At the rev-vdW-DF2 level, SiH2I_ad on the Si termination of tetragonal MoSi2(112) already bearing Mo adatoms at an areal density of 19.4 nm⁻² (simulation cell of 1.24 nm² in the surface plane) (remark: the surface itself rearranges; an adsorbed state may be short-lived) shows a net Bader charge on the adsorbate of -0.68 e, a work function change on adsorption of -0.10 eV and a highest harmonic wavenumber of the adsorbate of 1499 cm-1. At the r²SCAN ΔSCF on r²SCAN+rVV10 geometries level, an N atom (bonded to N, and to Al and 2 Ni of the surface) of intact adsorbed N2O on pristine NiAl(110) (surface coverage 1.08 nm⁻²) (remark: its lab check passed, but had no case like this; at best metastable, as a reacted form is lower) shows a core-level N 1s binding energy (from the Fermi level, calibrated to one measured line) of 398.05 eV. According to r²SCAN+rVV10, a substrate-free Hf0.5Zr0.5O2 film with a thickness of 8 cation layers, cut parallel to the (011) plane of the polar Pca21 crystal (c-axis polarization, alternating hafnium and zirconium planes, H2O uptake of 3 per 37 Å² per side) (remark: the same calculation in HSE06 missed its lab check; sensitive to the arrangement of H; the k-mesh can miss a band edge) has an ionisation energy (from the bulk band edge, polarization's positive face) of 5.52 eV and an ionisation energy (from the bulk band edge, polarization's negative face) of 7.82 eV. At the ωB97M-V//ωB97X-D3(BJ) level, the gas-phase dissociative electron attachment e⁻ + RhF2 → RhF⁻ + F (remark: not checked against measurements; a ground state's spin is unsure) shows a thermochemical threshold energy at 0 K of 3.23 eV. At the r²SCAN on r²SCAN+rVV10 geometries level, intact adsorbed SiPh(OMe)3 on amorphous SiO2 with a surface Si-CH3 density of 4.1 nm⁻² (surface coverage 0.69 nm⁻²) (remark: one small patch, and a learned potential made the glass) shows a shift of the vacuum level by the adsorbate (relative to the adsorbate-free surface) of -0.03 eV. According to r²SCAN, the P42/mnm phase of SnO2 containing 1.7×10²¹ hydrogen atoms per cm³ in place of 3.12% of its oxygen atoms (periodically doped with neutral impurities, r2SCAN cell parameters from before doping) (remark: not checked against measurements) has a mean linear lattice strain if the cell were freed of 0.366 %, a lattice strain along c if the cell were freed of 0.505 %, a lattice strain perpendicular to c if the cell were freed of 0.296 %, a linear lattice strain per dopant density of 2.12 Å³ and a computed change in the band gap from the dopants' lattice strain alone of -0.133 eV. At the r²SCAN+rVV10 level, the reaction Zn* + PMe3(g) → Zn(PMe3)* at a top Zn atom (originally bonded to 5 F) on (110)-oriented ZnF2 surface (lateral cell area of 1.65 nm²) (remark: not checked against measurements) shows a reaction energy of the ligand's uptake of -1.99 eV. According to scalar-relativistic PBE0, the calcium–copper neutral-atom pair in isolation (lowest-lying state found, classical elastic scattering, repulsive part of the interaction, vs. relative kinetic energy) (remark: not checked against measurements) has a momentum-transfer cross section (at 100 eV) of 3.20 Å², a momentum-transfer cross section (at 300 eV) of 1.90 Å², a momentum-transfer cross section (at 1000 eV) of 1.01 Å² and a momentum-transfer cross section (at 3000 eV) of 0.506 Å². At the transition-state theory on rev-vdW-DF2//r²SCAN+rVV10 level, the reaction O-H* + HfCp2Me2 → O-Hf(C5H5)Me2* + CpH (HfCp2Me2 = bis(cyclopentadienyl)dimethylhafnium) on amorphous HfO2 surface bearing 6.7 OH groups per nm² (10 Pa gas pressure, 1.19 nm² cell) (remark: this method missed its lab check on sticking probabilities; one patch of a glass that a learned potential made; with estimated vibrations) shows a log10 of the net rate per site in s⁻¹, ignoring competing reactions (150 °C) of -6.2, a log10 of the net rate per site in s⁻¹, ignoring competing reactions (250 °C) of -5.5, a log10 of the net rate per site in s⁻¹, ignoring competing reactions (350 °C) of -5.1 and a log10 of the net rate per site in s⁻¹, ignoring competing reactions (450 °C) of -4.7. At the r²SCAN level, Pca2₁ HfO2 with 6.25% Al on cation sites, compensated by vacancies on 1.56% of O sites ((001) film, εxx = εyy = -2%, single SQS cell (Hf30Al2O63)) (remark: not checked against measurements) shows a lattice constant a of 5.139 Å, a lattice constant b of 4.910 Å and a lattice constant c of 5.106 Å. At the PBE0-D3(BJ)//ωB97X-D3(BJ) level, the reaction Si2F6(g) + e⁻ → SiF3SiF2(g) + F⁻(g) (parent molecule: hexafluorodisilane) (remark: not checked against measurements) shows a thermochemical threshold energy at 0 K of 3.34 eV. At the r²SCAN+rVV10 level, bis(ethylcyclopentadienyl)ruthenium adsorbed on Cu2O(100) with 5.6 bridging OH per nm² (a model of copper's native oxide) (1.43 nm² cell) shows a shortest distance from the molecule's H to the surface's Cu of 2.47 Å and a net Bader charge of the adsorbed molecule of 0.00 e.